Simulation summary

| crystal | system | method | remark | distance from Rh to its nearest atom [Å] |
|---|---|---|---|---|
| interstitial Rh in amorphous SiO$_{2}$ | charge state 0, averaged over the lowest-energy site in each cell | r2SCAN | this method missed its lab check; a learned potential made the glass | 2.03 |
| an extra Rh atom in hydrogenated amorphous silicon carbide (SiC:H) with 42% H | charge -1, mean over cells' lowest sites | r2SCAN | this method missed its lab check; the glass is a bond-switching model | 1.77 |